DFT-PBEsol run on KLaZr2O6 (P4/mmm) finished: me* = 0.56 m0
DFT-PBE run on HfSnO4 (Pmn21), external pressure of 20 GPa finished: me* = 0.42 m0
PBE+D3 run on HgZn5S4Se2 (Cm), +1.5% biaxial (001) strain at constant perpendicular cell length finished: me* = 0.13 m0
WC run on HgZn3S2Se2 (Amm2), under biaxial strain of +2% in the (010) plane finished: me* = 0.08 m0
PBE+D3(BJ) run on ZrSnS2Se2 (P3m1) finished: me* = 0.51 m0
RPBE run on ScGa2Al3N6 (P3m1) finished: me* = 1.02 m0
SCAN run on Zr3TiSe8 (Pmm2) finished: me* = 0.16 m0
DFT-PBEsol run on Cs2Rb2Cl3Br (P4mm) finished: me* = 0.35 m0
revTPSS run on NaLi7O4 (Cm), under biaxial strain of -0.5% in the (010) plane finished: me* = 0.61 m0
DFT-PBEsol run on In2ScAlN4 (R3m) finished: me* = 0.37 m0
DFT-r2SCAN run on HgBe3S2Se2 (Pmm2), under biaxial strain of -1% in the (010) plane finished: me* = 0.30 m0
PBE+D3(BJ) run on CaPbSn2O6 (Pmm2) finished: me* = 0.25 m0